First-principles data

- Ru substitutional for Al at the θ-CuAl$_2$ (211) twin boundary, solute coverage of one atom per 0.74 nm²: PBEsol (remark: not checked against measurements) Rice-Wang change in the work of separation per solute atom (negative if embrittling) (solute left where the cleavage finds it) 1.34 eV
- zinc at the Σ19 (116)[1-10] symmetric tilt boundary of body-centered cubic Mo, solute coverage of one atom per 0.61 nm²: r2SCAN (remark: only its sign was checked against measurements) Rice-Wang change in the work of separation per solute atom (negative if embrittling) (solute left where the cleavage finds it) -0.75 eV, change in the work of separation per area (solute left where the cleavage finds it) -0.20 J/m²
- Th at the Σ5 (210)[001] symmetric tilt grain boundary in fcc Ir, one solute atom per 0.83 nm²: r2SCAN (remark: only its sign was checked against measurements; the fracture surfaces are metastable) Rice-Wang change in the work of separation per solute atom (negative if embrittling) (solute at its most stable site on either fracture surface) -2.45 eV, change in the work of separation per area (solute at its most stable site on either fracture surface) -0.47 J/m²
- W-doped (20-21)[1-210] symmetric tilt GB in hcp Ru, solute coverage of one atom per 0.72 nm²: RPBE (remark: only its sign in r2SCAN was checked against measurements) Rice-Wang change in the work of separation per solute atom (negative if embrittling) (solute at its most stable site on either fracture surface) -0.19 eV
- interstitial C at the (103)[010] symmetric tilt grain boundary in C11b WSi2, one solute atom per 1.00 nm²: r2SCAN (remark: not checked against measurements) Rice-Wang change in the work of separation per solute atom (negative if embrittling) (solute at its most stable site on either fracture surface) -2.18 eV, change in the work of separation per area (solute at its most stable site on either fracture surface) -0.35 J/m², free-surface segregation energy from an interstitial site in bulk WSi2 (negative if bound) (solute at its most stable site on either fracture surface) -5.03 eV
- Cl at the Σ13 (431)[-111] symmetric tilt grain boundary in fcc Cu, one solute atom per 0.98 nm²: PBEsol (remark: only its sign in r2SCAN was checked against measurements) Rice-Wang change in the work of separation per solute atom (negative if embrittling) (solute at its most stable site on either fracture surface) -2.73 eV
- interfacial Ti in the Rh(111)/N-TiN(111) coincidence interface (N-terminated TiN), solute coverage 1 atom per 1.00 nm², 16:13 coincidence cell, 13.9° rotation, TiN strained -0.4% and -0.4%: r2SCAN (remark: this method missed its lab check; an idealized interface, with no sites tried inside the TiN; the host has moments that may be an artifact) Rice-Wang change in the work of separation per solute atom (negative if embrittling) (solute on the TiN fracture surface) -0.03 eV, change in the work of separation per area (solute on the TiN fracture surface) 0.00 J/m²
- Al substituting for Co at the coincidence interface of Si-terminated CoSi2(111) with two sheets of graphene, one solute atom per 1.10 nm², matched at 3:7 surface cells, rotated by 10.9°, graphene strained by 0.1% and 0.1%: RPBE+D4 (remark: the same calculation in r2SCAN missed its lab check; an idealized interface, with no sites tried inside the graphene) Rice-Wang change in the work of separation per solute atom (negative if embrittling) (solute on the CoSi2 fracture surface) 0.08 eV
- F at the Σ3 (111)[1-10] symmetric tilt grain boundary of bcc W, solute coverage of one atom per 0.70 nm²: r2SCAN (remark: only its sign was checked against measurements) Rice-Wang change in the work of separation per solute atom (negative if embrittling) (solute left where the cleavage finds it) -3.43 eV, change in the work of separation per area (solute left where the cleavage finds it) -0.79 J/m²
- substitutional Cu at the Al site of the Σ5 (310)[001] symmetric tilt grain boundary in CsCl-type NiAl, solute coverage of one atom per 0.78 nm²: PBEsol (remark: not checked against measurements) Rice-Wang change in the work of separation per solute atom (negative if embrittling) (solute left where the cleavage finds it) 0.58 eV
- Ru at the Mo/α-Al$_2$O$_3$ coincidence phase boundary, (110) plane of Mo against the Al-terminated (0001) plane of α-Al$_2$O$_3$, solute coverage 1 atom per 0.77 nm², 11:4 coincidence cell, 7.1° rotation, Al$_2$O$_3$ strained 2.4% and -3.9%: r2SCAN (remark: this method missed its lab check; an idealized interface, with no sites tried inside the Al2O3; the cell's two interfaces act on each other across the thin layer) Rice-Wang change in the work of separation per solute atom (negative if embrittling) (solute on the Mo fracture surface) -0.31 eV, change in the work of separation per area (solute on the Mo fracture surface) -0.06 J/m²
- C substituting for Si at the coincidence interface of tetragonal WSi2(110) with Si-terminated 3C-SiC(111), solute coverage 1 atom per 0.71 nm², 4:9 coincidence cell, 0.2° rotation, SiC strained -1.7% and -2.5%: PBEsol (remark: the same calculation in r2SCAN missed its lab check; an idealized interface, with no sites tried inside the SiC; a lower, rearranged form isn't counted; includes a transfer of charge that parted faces wouldn't have) Rice-Wang change in the work of separation per solute atom (negative if embrittling) (solute on the SiC fracture surface) -0.38 eV
- P_Si at the Σ11 (113)[1-10] symmetric tilt grain boundary in CaF2-type CoSi$_2$, solute coverage of one atom per 0.94 nm²: PBEsol (remark: not checked against measurements; the fracture surfaces are metastable) Rice-Wang change in the work of separation per solute atom (negative if embrittling) (solute left where the cleavage finds it) -0.31 eV
- TiSi$_2$ (Strukturbericht C54), (131) twin boundary, Cl on Si site, solute coverage of one atom per 0.73 nm², a < b < c setting: r2SCAN (remark: not checked against measurements) Rice-Wang change in the work of separation per solute atom (negative if embrittling) (solute at its most stable site on either fracture surface) -3.30 eV, change in the work of separation per area (solute at its most stable site on either fracture surface) -0.72 J/m², free-surface segregation energy from a substitutional site in bulk TiSi2 (negative if bound) (solute at its most stable site on either fracture surface) -3.65 eV
- Al at the coincidence interface of Ir(111) with N-terminated TiN(111), one solute atom per 1.02 nm², matched at 16:13 surface cells, rotated by 13.9°, TiN strained by 0.8% and 0.8%: r2SCAN (remark: this method missed its lab check; an idealized interface, with no sites tried inside the TiN) Rice-Wang change in the work of separation per solute atom (negative if embrittling) (solute on the Ir fracture surface) 0.19 eV, change in the work of separation per area (solute on the Ir fracture surface) 0.03 J/m²
- F at the coincidence interface of W(110) with N-terminated TiN(111), one solute atom per 0.99 nm², matched at 14:13 surface cells, rotated by 0.8°, TiN strained by 0.8% and -2.2%: PBEsol (remark: the same calculation in r2SCAN missed its lab check; an idealized interface, with no sites tried inside the TiN) Rice-Wang change in the work of separation per solute atom (negative if embrittling) (solute on the W fracture surface) -3.48 eV
- Sn at the coincidence interface of Cu(111) with bcc Ta(110), one solute atom per 0.78 nm², matched at 14:10 surface cells, rotated by 10.2°, Ta strained by 3.1% and -2.7%: PBEsol (remark: the same calculation in r2SCAN missed its lab check; an idealized interface, with no sites tried inside the Ta; the conductor would break within itself first) Rice-Wang change in the work of separation per solute atom (negative if embrittling) (solute on the Ta fracture surface) -0.64 eV
- B atom at the coherent Rh/Ru interface with Rh(111) ∥ Ru(0001), Γ = 1/0.75 atoms/nm², 1:1 interface supercell, twisted by 0°, Ru lattice strained -0.6% and -0.6%: RPBE (remark: the same calculation in r2SCAN missed its lab check; an idealized interface, with no sites tried inside the Ru; the conductor would break within itself first) Rice-Wang change in the work of separation per solute atom (negative if embrittling) (solute on the Rh fracture surface) -0.17 eV
- Ag at the Mo(001)/TiN(001) coincidence interface, solute coverage 1 atom per 0.79 nm², 8:9 coincidence cell, 45° rotation, TiN strained -0.7% and -0.7%: PBEsol (remark: the same calculation in r2SCAN missed its lab check; an idealized interface, with no sites tried inside the TiN) Rice-Wang change in the work of separation per solute atom (negative if embrittling) (solute on the TiN fracture surface) 2.08 eV